Simulation summary

formula, symmetry, case, method, result
cubic radium zirconium oxide RaZrO3, Pm-3m, face: (0 0 1), r²SCAN+rVV10, γ_(001) for the most stable termination 0.84 J/m2
orthorhombic thorium niobium carbide ThNb2C3, Immm, face: (0 0 1), DFT-PBEsol, γ_(001) for the most stable termination 1.27 J/m2; Φ_(001) (most stable termination) 2.70 eV
tetragonal GeP4SiZn2, I-4, -, r²SCAN+rVV10, γ_(001) for the most stable termination 0.98 J/m2
rhombohedral zirconium nitride Zr7N8, R-3m, face: (0 0 1), DFT-r2SCAN, γ_(001) for the most stable termination 0.49 J/m2; Φ_(001) (most stable termination) 5.43 eV